Task: estimate the rev-vdW-DF2 result for an ordered monolayer of the thiol C12H26S (R-SH → RS* + ½ H2, R = dodecyl) on clean Cu(100) (5.26 molecules/nm², 2 per cell) (remark: this kind of calculation missed its lab check; without the metal adatoms that real thiolates bind; such changes were mostly too negative).
Answer: overlayer-induced change in work function ΔW -1.83 eV